molybdenum (111) surface with adsorbed NH, A = 1.2 nm² by rev-vdW-DF2 (remark: the surface itself rearranges) => mean formation energy per adsorbate (9.2 per nm², against NH3(g) and H2(g)) -0.84 eV, mean formation energy per adsorbate (11.6 per nm², against NH3(g) and H2(g)) -0.75 eV, mean formation energy per adsorbate (12.5 per nm², against NH3(g) and H2(g)) -0.65 eV, mean formation energy per adsorbate (17.5 per nm², against NH3(g) and H2(g)) -0.26 eV, mean formation energy per adsorbate (19.1 per nm², against NH3(g) and H2(g)) -0.14 eV